Simulation summary

Task: estimate the r2SCAN ΔSCF result for an In atom (with a share of the trapped electrons; neighbours O at 2.12, 2.15, 2.26 and 2.29 Å; nearest metal Zn at 2.99 Å; 2.86 Å from the defect) at interstitial H (charge -1; as a hydroxyl; nearest metals Zn at 2.6 Å, Zn at 2.7 Å, In at 2.7 Å, In at 2.9 Å and Zn at 3.4 Å) in amorphous InGaZnO4 (remark: not checked against measurements; a learned potential made the glass; it may ionize in a larger cell; metals trap two of the electrons, and in HSE06 such forms are almost never as stable as charge +1; without the cell's charged background, about 0.2 eV higher per unit of positive charge).
Answer: core-electron binding energy shift ΔCEBE of In 3d from the In mean in the defect-free film -0.74 eV

Q: What does HSE06 ΔSCF on r2SCAN geometries give for an In atom (with a share of the trapped electrons; neighbours O at 2.15, 2.19, 2.41, 2.41 and 2.47 Å; nearest metal In at 2.86 Å; 1.87 Å from the defect) at an O vacancy (charge 0; the missing O was bonded to 3 In and 1 Ga; nearest metals In at 1.5 Å, In at 1.9 Å, Ga at 2.4 Å, In at 2.8 Å and Zn at 3.2 Å) in amorphous In-Ga-Zn oxide (In:Ga:Zn = 2:1:1) (remark: not checked against measurements; a learned potential made the glass; includes a lasting rearrangement of the glass)?
A: The core-electron binding energy shift ΔCEBE of In 3d from the In mean in the defect-free film is 0.05 eV.

Q: What does HSE06 ΔSCF on r2SCAN geometries give for an In atom (neighbours O at 2.21, 2.23, 2.26, 2.27 and 2.32 Å; H at 1.86 Å; nearest metal In at 3.32 Å; 1.86 Å from the defect) at an O vacancy holding one H (charge +1; as H on metal; the missing O was bonded to 3 In; nearest metals In at 2.3 Å, In at 2.7 Å, In at 2.8 Å, In at 2.8 Å and In at 3.6 Å) in In2O3 (amorphous) (remark: not checked against measurements; a learned potential made the glass; without the cell's charged background, about 0.2 eV higher per unit of positive charge)?
A: The core-electron binding energy shift ΔCEBE of In 3d from the In mean in the defect-free film is 0.11 eV.

Q: What does HSE06 ΔSCF on r2SCAN geometries give for an In atom (neighbours O at 2.06, 2.08, 2.12, 2.54 and 2.54 Å; H at 1.74 Å; nearest metal Zn at 3.03 Å; 1.74 Å from the defect) at interstitial H (charge -1; as H on metal; nearest metals In at 1.7 Å, In at 2.0 Å, Ga at 2.6 Å, Ga at 2.7 Å and Ga at 3.5 Å) in amorphous InGaZnO_x (In/Ga/Zn molar ratio 3/2/1) (remark: not checked against measurements; a learned potential made the glass; usually not the lowest form at this charge; without the cell's charged background, about 0.2 eV higher per unit of positive charge)?
A: The core-electron binding energy shift ΔCEBE of In 3d from the In mean in the defect-free film is -0.47 eV.